DFT results

| Crystal | Symmetry | Case | Functional | Remark | Result |
|---|---|---|---|---|---|
| Ag3Tl3Te4Se2 | C2/m | - | DFT (PBEsol) | - | electronic density of states near the Fermi level (within about 0.4 eV) 0.579 states/eV per atom; G_VRH 19.31 GPa; Young's modulus E in the Hill approximation 51.78 GPa; Γ-point frequency of the computational cell's topmost phonon branch 144.1 1/cm; mixing energy relative to AgTlSe2 and AgTlTe2 in the R-3m structure 4.427 meV atom⁻¹; Poisson's ratio (Hill) 0.341 |
| rhombohedral Bi2Se6Sr3 | R-3m, No. 166 | - | rVV10 | - | bulk modulus B0 41 GPa |
| cubic AuNb3 | Pm-3n, No. 223 | +3% biaxial strain in the (111) plane, other dimensions held | HSE06 hybrid DFT | - | softest optical mode frequency at q = 0 (negative if unstable) 65.03 1/cm |
| rhombohedral CaCl3ISr | R3m, No. 160 | - | DFT-LDA | doubtful: it includes the strain energy of another functional's geometry | ΔEf -2.45 eV atom⁻¹ |
| tetragonal Ag2Cu5 | I4/mmm, No. 139 | - | r2SCAN meta-GGA | - | ΔEf 0.06 eV atom⁻¹ |
| hexagonal AlRhTi | P63/mmc, No. 194 | - | DFT-LDA | doubtful: it includes the strain energy of another functional's geometry | ΔEf -0.80 eV atom⁻¹ |
| monoclinic ordered Sc0.25Al0.75N | Pm, No. 6 | - | HSE06 hybrid DFT | - | theoretical bandgap 4.94 eV |
| Y6WO12 | R-3 | -1.2% uniaxial strain along [0001] | HSE06 hybrid DFT | - | softest optical mode frequency at q = 0 (negative if unstable) 111.6 1/cm |
| orthorhombic Au2BaSe4Sn | I222, No. 23 | - | MS-PBEl | doubtful: it includes the strain energy of another functional's geometry | ΔEf -0.72 eV atom⁻¹ |
| tetragonal Al8As3N5 | I-4m2, No. 119 | - | HSE06 hybrid DFT | - | theoretical bandgap 0.00 eV |
| LaO2 | Amm2 | - | HSE06 hybrid DFT | - | volume 15.5 Å³/atom |
| Cs2Al2Se3S | Pm | - | DFT (PBEsol) | - | mean high-frequency relative permittivity 3.633; long-wavelength refractive index n∞ averaged over polarisation directions 1.906 |
| HfTi3Zn2 | P-3m1 | - | DFT-LDA | - | electronic density of states near the Fermi level (within about 0.2 eV) 1.609 states/eV per atom; max. atomic spin moment ms 0.000 μB |
| tetragonal Cu2LaLuO2Te2 | P4mm, No. 99 | - | r2SCAN meta-GGA | without LO-TO splitting | ω_max(Γ) 455 1/cm |
| tetragonal CoMn2Zn | P4mm, No. 99 | +0.75% biaxial strain in the (100) plane | DFT (PBEsol) | doubtful | softest optical mode frequency at q = 0 (negative if unstable) 163.6 1/cm |
| tetragonal Al2As2InP | I-4m2, No. 119 | at 1 GPa | PET-OMat-S (machine-learned potential) | - | Tr(κL)/3 at 300 K 17.18 W/(m K); lattice thermal conductivity perpendicular to the c axis at 300 K 20.06 W/(m K); average lattice thermal conductivity of the isotopically pure crystal at 300 K 17.20 W/(m K) |